MACE-MPA-0 (machine-learned potential) run on Ni₃PtN [Pm-3m] finished: bulk modulus = 219 GPa
DFT-PBEsol run on In₆P₅As [Pmm2] finished: bulk modulus = 65 GPa